HISS run on β-Si3N4 [P63/m], Al on Si's site next to O on N's site, on the N site with 3 Si neighbours at a mean 1.73 Å, net spin 0 μB at charge 0 and 1 μB at charge -1 (remark: one charge is never the lowest (negative U); one vibration describes it poorly; from an extrapolated curve; such values missed their lab check) finished: mean number of phonons emitted (Huang–Rhys factor) on relaxing in charge state -1 from the charge 0 geometry = 58
rev-vdW-DF2 run on CHOH adsorbed on the Ru(10-15) surface precovered with 8.9 × 10^14 O atoms/cm², A = 1.35 nm² (remark: this method missed its lab check on clean surfaces; the search may have missed a lower arrangement of the layer) finished: E_f [CH4(g)/H2O(g)/H2(g) reference] = 1.32 eV, weakening of adsorption relative to the clean surface (positive if weaker) = 0.46 eV
r2SCAN on HSE06 geometries run on hexagonal BN, C–vacancy defect pair (CB–VB), at the measured lattice, charge -1, spin 1/2, about Cs symmetry, nucleus: B with 3 N at 1.39 to 1.50 Å, 1.39 Å from the atom with the most spin finished: boron-11 quadrupole coupling constant (QCC) = 3.28 MHz, N↑ − N↓ in the atom's Voronoi cell = 0.007 electrons
r2SCAN meta-GGA run on ZrSi2 [Cmcm, no. 63], Be replacing Zr (BeZr), element-rich limits at μ_i = μ_i(pure element) or where a vacancy formation energy reaches zero, other compounds neglected (remark: not checked against measurements) finished: Be impurity formation energy in the Zr-rich limit, referenced to bulk Be = 3.92 eV, Be impurity formation energy in the Si-rich limit, referenced to bulk Be = 2.34 eV
LAK on r2SCAN geometries run on amorphous InGaZnO_x (In/Ga/Zn molar ratio 2/1/3), Ga atom (bonded to 4 O; 3.08 Å from the defect) at an O vacancy holding one H (charge -1; as H on metal; the missing O was bonded to 2 In and 1 Ga; nearest metals Ga at 2.0 Å, In at 2.4 Å, In at 2.4 Å, Zn at 3.1 Å and Ga at 3.1 Å) (remark: such values missed their lab check; a learned potential made the glass; it may ionize in a larger cell; metals trap two of the electrons, and in HSE06 such forms are almost never as stable as charge +1; includes a lasting rearrangement of the glass) finished: ⁷¹Ga C_Q = 15.1 MHz
RPBE run on Ni at the Σ3 (110) twist grain boundary in bcc Mo, one solute atom per 0.84 nm² (remark: only its sign in r2SCAN was checked against measurements) finished: Rice-Wang strengthening energy per solute atom (positive = strengthening, negative = embrittling), solute in its most stable site on either fracture surface = -0.40 eV
r2SCAN meta-GGA run on amorphous InGaZnO4 (cooled at 270 K/ps), Zn atom (bonded to 4 O; 3.52 Å from the defect) at an O vacancy with one H 4.6 Å away (charge +1; as H on metal; the missing O was bonded to 1 In and 3 Zn; the metals nearest to the vacant site are Zn at 1.9 Å, Zn at 2.3 Å, In at 2.6 Å, Zn at 2.9 Å and Ga at 3.2 Å) (remark: such values missed their lab check; a learned potential made the glass; includes a lasting rearrangement of the glass) finished: ⁶⁷Zn C_Q = -9.1 MHz, electric-field-gradient (EFG) asymmetry η = 0.29
DLPNO-CCSD(T)/CBS//B3LYP-D4 plus ωB97M-V/SMD solvation with no outer waters run on the aqueous equilibrium [HfCl2(H2O)5]²⁺ + Cl⁻ ⇌ [HfCl3(H2O)4]⁺ + H2O (remark: the same calculation in ωB97M-V/SMD missed its lab check; the method's mean absolute error on like measurements is 9.5 log units) finished: log K for binding at 25 °C = 10.9